DFT results

## MgO, substitutional B on the Mg site neighboring a vacancy on the O sublattice (B_Mg–V_O), defect charge +3, Cs point symmetry
PBEsol at r2SCAN's lattice results
average distance between the defect B atom and 3 neighboring O atoms: 1.410 angstrom

## alpha-quartz SiO₂ (P3₂21, No. 154), substitutional B on the Si site neighboring a vacancy on the O sublattice (B_Si–V_O), q = +1, point group C1
HSE06 at r2SCAN's lattice results
average distance between the defect B atom and 3 neighboring O atoms: 1.362 angstrom